Computed values

| crystal | space group | system | method | N Bader charge q (ground state) [e] | shift in the QTAIM atomic charge of N from its value in the defect-free crystal [e] |
|---|---|---|---|---|---|
| wurtzite AlN | P63mc | Be on Al's site next to Hf on Al's site, charge 0, atom: N with 1 Be at 1.84 Å, 2 Al at 1.87 Å and 1 Hf at 2.00 Å, 1.8 Å from the defect | r2SCAN | -2.15 | 0.25 |